Simulation summary

MnP-type zirconium monotelluride (101), Te-terminated, with Te and 2 Zr beneath by r²SCAN => isotropic surface stress f (tensile positive) 1.9 N/m
monoclinic Bi3SbSe3 (001) in P21/m, BiSe2-terminated, with 2 Bi beneath by r²SCAN+rVV10 => isotropic surface stress f (tensile positive) -0.1 N/m
hexagonal Ga4LaSr (0001) in P6/mmm, terminated by half a layer of Sr, with 2 Ga beneath by r²SCAN => isotropic surface stress f (tensile positive) -0.4 N/m
triclinic Cr3In2F8 (01-1) in P-1, terminated by In (out of InF), with F, F, Cr, InF, F, Cr, F, F (out of InF) and Cr beneath by r²SCAN+U+rVV10 => isotropic surface stress f (tensile positive) 0.3 N/m
CaSb2 in P21/m, (10-1) surface, ending in Ca over Sb by r²SCAN+rVV10 => isotropic surface stress f (tensile positive) 0.9 N/m
monoclinic PdNiSi2 (011) in P21/m, terminated by 2 Si, with NiPd beneath by r²SCAN => isotropic surface stress f (tensile positive) -0.4 N/m
A15 Ta3Au in Pm-3n, (211) surface, ending in Ta over TaAu by r²SCAN => isotropic surface stress f (tensile positive) 2.0 N/m
orthorhombic Pd2B (010) in Pnnm, Pd-terminated, with B beneath by r²SCAN => isotropic surface stress f (tensile positive) 0.7 N/m
rhombohedral GaCdAsS (11-20) in R3m, GaCdAsS-terminated, with GaCdAsS beneath by r²SCAN => isotropic surface stress f (tensile positive) 0.4 N/m
double perovskite IrMgLa2O6 (11-3), O-terminated, with 3 O beneath by r²SCAN => isotropic surface stress f (tensile positive) 0.6 N/m
hexagonal Ga3IrSc3Si2 (10-10) in P-62m, Sc-terminated, with Si beneath by r²SCAN => isotropic surface stress f (tensile positive) 1.4 N/m
rhombohedral Mn2K3O8 (10-11) in R-3m, terminated by half a layer of K, with K and O beneath by r²SCAN => isotropic surface stress f (tensile positive) 0.1 N/m
rocksalt praseodymium arsenide (110), PrAs-terminated, with PrAs beneath by r²SCAN+rVV10 => isotropic surface stress f (tensile positive) 0.9 N/m
β-K2SO4-type rubidium tetrabromozincate (010), Br-terminated, with Rb2ZnBr2 beneath by r²SCAN+rVV10 => isotropic surface stress f (tensile positive) -0.1 N/m
tetragonal ErB2C2 (101) in P4/mbm, terminated by half a layer of Er, with BC beneath by r²SCAN => isotropic surface stress f (tensile positive) 1.6 N/m
orthorhombic Hf3CN2 (011) in Immm, terminated by half a layer of Hf, with N, Hf and C beneath by r²SCAN => isotropic surface stress f (tensile positive) 0.6 N/m
trigonal Bi2Pb2Te5 (10-11) in P-3m1, terminated by half a layer of Te, with Te and Te beneath by r²SCAN+rVV10 => isotropic surface stress f (tensile positive) 0.9 N/m
orthorhombic Ti3HfN4 (110) in Cmmm, terminated by half a layer of HfTi, with 2 N beneath by r²SCAN => isotropic surface stress f (tensile positive) 1.4 N/m
tetragonal Sn7Co5 (110) in I4mm, terminated by half a layer of Sn, with Sn beneath by r²SCAN => isotropic surface stress f (tensile positive) -0.6 N/m
Y6Al2O in Fm-3m, (111) surface, ending in half a plane of O over Y3Al by r²SCAN => isotropic surface stress f (tensile positive) 0.2 N/m
triclinic BaCaO4 (110) in P-1, O-terminated, with O and BaCa beneath by r²SCAN => isotropic surface stress f (tensile positive) 0.5 N/m
La5Au2 in C2/c, (110) surface, ending in La over Au by r²SCAN => isotropic surface stress f (tensile positive) 0.8 N/m
monoclinic Zn2Mg3La (311) in C2/m, Zn-terminated, with Zn and La2Mg6 beneath by r²SCAN => isotropic surface stress f (tensile positive) 0.3 N/m
tetragonal Ti2OF5 (112) in I4/mmm, terminated by half a layer of Ti2F2, with OF3 beneath by r²SCAN => isotropic surface stress f (tensile positive) 1.0 N/m